Calculated properties

| formula | system | method | remark | anharmonic fundamental frequency in the independent-mode approximation [cm-1] | anharmonic v = 0 → 2 transition wavenumber [cm-1] | anharmonically corrected fundamental band position after H-to-D exchange [cm-1] | ν(H)/ν(D) (anharmonic) | relative frequency shift due to anharmonicity Δν_anh/ν_harm [%] |
|---|---|---|---|---|---|---|---|---|
| cubic boron arsenide | As_B-H_i complex, charge 0, C3v symmetry, local vibrational mode: the highest of 2, mainly a stretch of As-H | r2SCAN | the neighbours' giving way would lower it by roughly 1% | 1792 | 3518 | 1287 | 1.393 | -3.8 |